Crystal & Theory & Remark & Result \\
\hline
one Mo adatom on 0.25 ML N/Pt(111) & RPBE & not checked against measurements; the adatom is metastable, as it's lower once it enters or rearranges the surface; it may sink or react before it hops; the added element's arrangement is assumed & lowest hopping diffusion barrier 0.983 eV \\
lone W adatom on 3% biaxially compressed Ti(0001) & r2SCAN+rVV10 & not checked against measurements; functionals disagree on its spin; the clean slab's structure differs between functionals & lowest hopping diffusion barrier 0.022 eV \\
Ta/TaC(100) (single adatom, bare surface) & RPBE & the same calculation in r2SCAN+rVV10 missed its lab check on barriers & lowest hopping diffusion barrier 0.422 eV \\
one adsorbed Nb atom on an Cu(111) substrate & RPBE & the same calculation in r2SCAN+rVV10 missed its lab check on barriers & lowest hopping diffusion barrier 0.014 eV \\
one adsorbed Ni atom on an Al(100) substrate & PBEsol & the same calculation in r2SCAN+rVV10 missed its lab check on barriers; the adatom is metastable, as it's lower once it enters or rearranges the surface & lowest hopping diffusion barrier 0.389 eV \\
one cobalt adatom on a 1×1 commensurate platinum overlayer two atomic layers thick on Ru(0001) & r2SCAN+rVV10 & not checked against measurements; the adatom is metastable, as it's lower once it enters or rearranges the surface; the added element's arrangement is assumed & lowest hopping diffusion barrier 0.160 eV \\
a single Pd adatom on TiN(111), with a full layer of NH in the places of the next N & r2SCAN+rVV10 & this method missed its lab check on barriers; an idealized termination & lowest hopping diffusion barrier 0.084 eV \\
one adsorbed Fe atom on an Os(0001) substrate & RPBE & the same calculation in r2SCAN+rVV10 missed its lab check on barriers & lowest hopping diffusion barrier 0.287 eV \\
W monomer on Ta(110) with a quarter of the first-layer atoms replaced by Au & r2SCAN+rVV10 & not checked against measurements; the added element's arrangement is assumed & lowest hopping diffusion barrier 1.510 eV; activation energy for adatom exchange with a surface atom 1.077 eV \\
Pd_1 on monolayer WSe$_2$ & r2SCAN+rVV10 in VASP & this method missed its lab check on barriers & lowest hopping diffusion barrier 0.336 eV \\
a single Pt adatom on monolayer WS2 under 1.5% of biaxial tension & PBEsol & the same calculation in r2SCAN+rVV10 missed its lab check on barriers & lowest hopping diffusion barrier 0.800 eV \\
C adatom on bare WC(0001), W-terminated & RPBE & the same calculation in r2SCAN+rVV10 missed its lab check on barriers & lowest hopping diffusion barrier 0.622 eV \\